{"formula": "K₄Au₄SeS₃", "sg": "Pm, monoclinic", "xc": "DFT-HSE06", "remark": "doubtful: it includes the strain energy of another functional's geometry", "mixing enthalpy with respect to Pnma KAuS and Pnma KAuSe [meV per atom]": 0.132}